Calculated properties

formula  system  theory  spread in axial thermal expansivity (largest minus smallest) from 300 to 1200 K, by molecular dynamics with an interatomic potential corrected by density functional theory [ppm/°C]  unsigned secant linear expansion coefficient α from 300 K to 1200 K [ppm/°C]
rhabdophane-type samarium phosphate  temperature: 1200  PET-OMat corrected by r2SCAN  11.4  6.3